| compound | symmetry | case | method | remark | result | observed |
|---|---|---|---|---|---|---|
| ordered Hf0.5Ti0.5O2 | P21212, no. 18 | Bi atom occupying a Ti lattice site (BiTi), 1 in every 4 substituted | DFT-PBE | - | unit-cell parameter a 4.830 Å; b-axis length 5.187 Å; lattice parameter c 5.750 Å; ⟨dNN⟩ (dopant site, 6-fold coordination) 2.234 Å; relative change in mean atomic volume 4.848 % | - |
| AlPO4 | I-4 | - | DFT-PBEsol | - | unit-cell parameter a 5.056 Å; lattice parameter c 7.418 Å; calculated density 2.136 g/cc; average nearest-neighbour interatomic distance 1.568 Å; average distance between P and its 4 nearest neighbours 1.533 Å | AlPO4 (berlinite, P3121): density = 2.64 g/cm³ |
| SnCdSb2 | R3m, no. 160 | Se atom occupying a Sb lattice site (SeSb) (next to 1 Cd and 3 Sn), 1 in every 14 substituted | DFT-PBEsol | - | unit-cell parameter a 4.635 Å; lattice parameter c 22.00 Å; ⟨dNN⟩ (dopant site, 4-fold coordination) 2.834 Å; relative change in mean atomic volume -0.622 % | - |
| MoCoGe2 | P21, no. 4 | - | DFT-PBEsol | - | unit-cell parameter a 4.822 Å; b-axis length 4.722 Å; lattice parameter c 4.846 Å; calculated density 9.034 g/cc; average nearest-neighbour interatomic distance 2.412 Å; β (conventional cell) 90.26 ° | - |
| In3Ga2As3Sb2 | Cm | - | DFT (r2SCAN) | - | unit-cell parameter a 7.498 Å; b-axis length 4.329 Å; lattice parameter c 17.90 Å | - |
| Bi2ZnSe4 | - | As atom occupying a Se lattice site (AsSe) (next to 3 Zn) in a sheet, x_As = 25% | DFT-PBEsol | - | unit-cell parameter a 3.944 Å; out-of-plane distance between the outermost atoms 10.11 Å; ⟨dNN⟩ (dopant site, 3-fold coordination) 2.628 Å; relative variation of the area per atom -3.529 % | - |
| AlNiCuAg | F-43m, no. 216 | - | DFT-PBE | - | unit-cell parameter a 6.017 Å | - |
| rocksalt MgSe | - | - | DFT-PBE | - | unit-cell parameter a 5.504 Å; calculated density 4.114 g/cc; average nearest-neighbour interatomic distance 2.752 Å; average distance between Se and its 6 nearest neighbours 2.752 Å | a = 5.451 Å (NaCl type), density = 4.21 g/cm³ (rock salt) |
| TiS3 | P21/m, no. 11 | Sc atom occupying a Ti lattice site (ScTi), x_Sc = 25% | r²SCAN+D3(BJ) | - | unit-cell parameter a 5.033 Å; b-axis length 3.409 Å; lattice parameter c 8.919 Å; ⟨dNN⟩ (dopant site, 8-fold coordination) 2.631 Å; relative change in mean atomic volume 3.286 % | - |
| chalcopyrite CuGaS2 | I-42d | - | DFT-PBE | - | unit-cell parameter a 5.373 Å; lattice parameter c 10.63 Å; calculated density 4.270 g/cc; average nearest-neighbour interatomic distance 2.316 Å; average distance between Ga and its 4 nearest neighbours 2.323 Å | a = 5.35 Å (chalcopyrite, 300 K), density = 4.29 g/cm³ (chalcopyrite) |
| CuAuLi | Imma, no. 74 | Al atom occupying a Li lattice site (AlLi), x_Al = 8.33% | DFT-PBE | - | unit-cell parameter a 4.903 Å; b-axis length 5.544 Å; lattice parameter c 7.217 Å; ⟨dNN⟩ (dopant site, 16-fold coordination) 3.071 Å; relative change in mean atomic volume -0.276 % | - |
| delta′-Ti2N | I41/amd, no. 141 | C atom occupying a N lattice site (CN), 1 in every 10 substituted | DFT-PBE | - | unit-cell parameter a 4.155 Å; lattice parameter c 8.887 Å; ⟨dNN⟩ (dopant site, 6-fold coordination) 2.087 Å; relative change in mean atomic volume 0.598 % | - |
| ZrTe2 | P-3m1 | under +1% of biaxial strain in the (0001) plane | PBE+D3(BJ) | - | unit-cell parameter a 3.904 Å; lattice parameter c 6.518 Å | unstrained ZrTe2 (CdI2 type, P-3m1): a = 3.95 Å |
| CuSe2O5 | P-1, no. 2 | - | rev-vdW-DF2 | - | unit-cell parameter a 5.089 Å; b-axis length 6.589 Å; lattice parameter c 7.718 Å | - |
| trigonal Te | - | substitutional Bi impurity (BiTe), 1 in every 27 substituted | DFT-PBEsol | doubtful: the k-mesh, or the interpolation on it, may be too coarse | unit-cell parameter a 4.404 Å; lattice parameter c 5.828 Å; ⟨dNN⟩ (dopant site, 2-fold coordination) 2.981 Å; relative change in mean atomic volume -0.255 % | - |
| In2GaAlAs4 | R3m | Si substituting for Ga, 1 in 4 | DFT (LDA) | - | unit-cell parameter a 4.130 Å; lattice parameter c 40.35 Å; ⟨dNN⟩ (dopant site, 4-fold coordination) 2.431 Å; relative change in mean atomic volume 0.247 % | - |
| MgTiO3 | C2/m | - | DFT (r2SCAN) | - | unit-cell parameter a 11.17 Å; b-axis length 2.948 Å; lattice parameter c 6.553 Å; calculated density 3.824 g/cc; average nearest-neighbour interatomic distance 1.897 Å; β (conventional cell) 104.7 ° | MgTiO3 (R-3): density = 4 g/cm³ |
| fluorite-type Ga2Au | - | - | DFT-PBE | - | unit-cell parameter a 6.209 Å; calculated density 9.334 g/cc; average nearest-neighbour interatomic distance 2.689 Å; minimum distance between any two atoms 2.689 Å | a = 6.075 Å (fluorite type) |
| FeSbO4 | I41md, no. 109 | - | DFT-PBE | - | unit-cell parameter a 6.675 Å; lattice parameter c 6.078 Å; calculated density 5.926 g/cc; average nearest-neighbour interatomic distance 1.936 Å; minimum distance between any two atoms 1.880 Å | FeSbO4 (rutile, P42/mnm): density = 6 g/cm³ (powder) |
| BiSbSTe2 | Cm, no. 8 | - | PBE+D3(BJ) | - | unit-cell parameter a 7.268 Å; b-axis length 4.194 Å; lattice parameter c 10.03 Å; calculated density 6.918 g/cc; average nearest-neighbour interatomic distance 2.963 Å; average distance between Sb and its 6 nearest neighbours 2.949 Å | - |
| Ni2Fe3 | P4/mmm, no. 123 | Co atom occupying a Fe lattice site (CoFe) (site 3 of 4), x_Co = 16.7% | DFT-PBEsol | - | unit-cell parameter a 2.436 Å; lattice parameter c 18.12 Å; ⟨dNN⟩ (dopant site, 12-fold coordination) 2.450 Å; relative change in mean atomic volume -0.440 % | - |
| K2ZrWO6 | P4/mmm | Sb substituting for Zr, 1 in 4 | DFT-PBEsol | - | unit-cell parameter a 4.001 Å; lattice parameter c 8.098 Å; ⟨dNN⟩ (dopant site, 6-fold coordination) 2.001 Å; relative change in mean atomic volume -1.865 % | - |
| Au3CuSn4 | C2/m | - | DFT-PBEsol | - | unit-cell parameter a 13.08 Å; b-axis length 4.305 Å; lattice parameter c 7.386 Å; calculated density 10.91 g/cc; average nearest-neighbour interatomic distance 2.716 Å; β (conventional cell) 124.3 ° | - |
| NiPd | R-3m, no. 166 | - | DFT-PBE | - | unit-cell parameter a 2.700 Å; lattice parameter c 12.71 Å; calculated density 10.26 g/cc; average nearest-neighbour interatomic distance 2.629 Å; minimum distance between any two atoms 2.629 Å | - |